Computed values

crystal, space group, case, functional, remark, theoretical electronic band gap [eV], experimental value
orthorhombic Cd2HgMgS4, Pmm2, -, HSE, -, 2.0, -
cubic CsRbAuCl, F-43m, -, HSE, -, 3.9, -
tetragonal MgBe4SSe4, I-4m2, -, LDA, -, 2.4, -
trigonal Sn2ZnSSe2, P3m1, -, M06-SX, -, 0.8, -
monoclinic Mg2CdN2, C2/m, -, HSE, -, 1.2, -
monoclinic BaGaNbO5, C2/c, -, DD-RSH-CAM, -, 5.7, -
tetragonal Sr2LaNbO6, I4/m, -, HSE, -, 4.7, -
orthorhombic NiAuIn, Imma, "uniaxial [010] strain of +3%, laterally clamped", HSE, -, 0.0, -
tetragonal Sc7GaN8, P4/mmm, constrained to the Sc7InN8 lattice, PBE0, -, 1.8, -
monoclinic BaSrPb4Te6, C2/m, -3.6% [010] uniaxial strain, HISS+SOC, "doubtful: the step to a band edge, which was taken from another method's bands, may not hold here", 1.1, -
tetragonal LiLuOS, P4/nmm, constrained to the LiLaOS lattice, HSE, -, 3.6, -
triclinic Ag2AlInSeS3, P1, -, SCAN, -, 1.4, -
monoclinic SnGe3STe3, Pm, -, HSE, -, 0.3, -
ZnHgS2, P3m1, on the lattice of ZnHgSe2, PBE0, -, 1.6, -
tetragonal Be2Zn3S4Se, I-4m2, -, GGA-PBEsol, -, 2.7, -
In2AsP, Cm, -, AM05, doubtful: the gap is so narrow that the bands may be crossed or inverted, 0.1, -
hexagonal Ca2Zn2GeSn, P-6m2, constrained to the Sr2Zn2GeSn lattice, AM05+SOC, -, 0.0, -
trigonal W3MoSe2Te6, P3m1, -1.2% [1-100] uniaxial strain, HSE, -, 0.7, -
orthorhombic Fe2InPb, Imm2, -, HISS, -, 0.0, -
rhombohedral aluminum carbide, R-3m, "uniaxial [11-20] strain of +3%, laterally clamped", GW (G0W0 from HSE06), -, 2.0, unstrained Al4C3 (R-3m): band gap 3.0 eV (approximate value)
tetragonal ZrTa3Si4Te4, I4mm, -, r2SCAN+D3(BJ), -, 0.0, -
monoclinic NbMoGe4, C2/m, -, LDA, -, 0.0, -
tetragonal CsRbInGaO4, I-4, 3 GPa, vdW-DF3-opt2, -, 2.4, -
RhCo4, R-3m, -, HSE, -, 0.0, -
tetragonal GeSi4, I-4m2, 1 GPa, evGW@r2SCAN, -, 1.1, "Si0.8Ge0.2 (alloy, amorphous): optical gap 1.62 eV (film, hydrogenated (a-Si1-xGex:H), glow discharge)"
trigonal Na3In2GaO6, P-31m, +1% [0001] uniaxial strain, LMBJ, -, 5.0, -
Hf2TiSSe5, Cm, at 6 GPa, HSE06+D3(BJ), -, 0.0, -
tetragonal Sc2NiPd, P4/mmm, -, HISS, -, 0.0, -
orthorhombic BaZn2O3, Immm, -, HSE, -, 3.1, -
orthorhombic GaAlTe3, Cmc21, -, DD-r2SCANH, -, 1.6, -
FePt2, Immm, -, HLE17, -, 0.0, -
cubic Y3AlN, Pm-3m, -, WC, -, 0.0, -